Simulation summary

Within HSE06 on r2SCAN+rVV10 geometries, polar orthorhombic (Pca21) ZrO2 with Ce on 12.5% of the cation sites (stress-free, one quasi-random Zr28Ce4O64 cell, uniform polarization reversal through the tetragonal structure) is found to have a computed band gap (at the transition state) of 4.0 eV.
vacancy-compensated Ba-doped Pca2₁ HfO2, Ba on 3.12% of cation sites and vacancies on 1.56% of O sites (εxx = εyy = 0% referred to the polar phase's (111) plane, this phase's own lowest-energy orientation, one SQS realization, Hf31BaO63) was studied in HSE06 on r2SCAN+rVV10 geometries (remark: not checked against measurements), where its computed band gap (counting any defect levels) equals 5.6 eV.
antipolar Pbca-ZrO2 with 6.25% of the host cations replaced by cerium (εxx = εyy = -2% referred to the polar phase's (111) plane, this phase's own lowest-energy orientation, one SQS realization, Zr30Ce2O64) was studied in r²SCAN (remark: not checked against measurements), where its computed band gap (counting any defect levels) equals 2.6 eV.
vacancy-compensated Sr-doped Pca2₁ ZrO2, Sr on 3.12% of cation sites and vacancies on 1.56% of O sites (εxx = εyy = +1% referred to the polar phase's (001) plane, this phase's own lowest-energy orientation, one SQS realization, Zr31SrO63) was studied in PBEsol (remark: not checked against measurements), where its computed band gap (counting any defect levels) equals 3.5 eV.
polar orthorhombic (Pca21) ZrO2 with Nb on 12.5% of the cation sites and compensating vacancies on 3.12% of the cation sites (stress-free, one quasi-random Zr27Nb4O64 cell, uniform polarization reversal with the polar and spacer layers swapping roles) was studied in HSE06 on r2SCAN+rVV10 geometries, where its computed band gap (at the transition state) equals 4.7 eV.
polar orthorhombic (Pca21) Hf0.5Zr0.5O2 with Sn on 6.25% of the cation sites ((111) film at 0% biaxial strain, one quasi-random Hf15Zr15Sn2O64 cell) was studied in HSE06 on r2SCAN+rVV10 geometries (remark: not checked against measurements), where its computed band gap (counting any defect levels) equals 5.4 eV.
wurtzite GaN doped with Hf (12.5% of cation sites), charge-compensated by cation vacancies (4.17% of cation sites) (zero stress, one Ga40Hf6N48 SQS supercell, best unconstrained minimum-energy path found for switching 48 f.u.) was studied in HSE06 on r2SCAN+rVV10 geometries, where its computed band gap (at the transition state) equals 2.8 eV.
Within HSE06 on r2SCAN+rVV10 geometries, Sr-doped orthorhombic Pbcn HfO2 with 3.12% of cation sites doped and charge-compensating O vacancies on 1.56% of O sites (relaxed lattice parameters and positions (zero stress), one Hf31SrO63 SQS, no configurational averaging) (remark: not checked against measurements) is found to have a computed band gap (counting any defect levels) of 5.3 eV.
Within PBEsol, polar orthorhombic (Pca21) Hf0.5Zr0.5O2 with B on 12.5% of the cation sites and compensating vacancies on 3.12% of the O sites (stress-free, one quasi-random Hf14Zr14B4O62 cell) (remark: not checked against measurements) is found to have a computed band gap (counting any defect levels) of 3.6 eV.
wz-AlN:Mg,Ta with 16.7% Mg and 8.33% Ta as percentages of all cation sites ((0001) film, 0% epitaxial strain, one Al36Mg8Ta4N48 SQS supercell) was studied in r2SCAN+rVV10 (remark: the same calculation in HSE06 missed its lab check), where its computed band gap (counting any defect levels) equals 2.3 eV.
monoclinic ZrO2, space group P21/c, with Te substituted on 3.12% of the cation sublattice (relaxed lattice parameters and positions (zero stress), one Zr31TeO64 SQS, no configurational averaging) was studied in HSE06 (remark: not checked against measurements), where its computed band gap (counting any defect levels) equals 4.4 eV.
Within r2SCAN+rVV10, tetragonal P42/nmc ZrO2 with Gd substituting 12.5% of the cation sites and charge-compensating vacancies on 3.12% of the O sites (εxx = εyy = -2% referred to the polar phase's (111) plane, this phase's own lowest-energy orientation, one SQS realization, Zr28Gd4O62) (remark: not checked against measurements; the tetragonal cell is distorted, and is tetragonal only on average; 4f levels left out) is found to have a computed band gap (counting any defect levels) of 4.4 eV.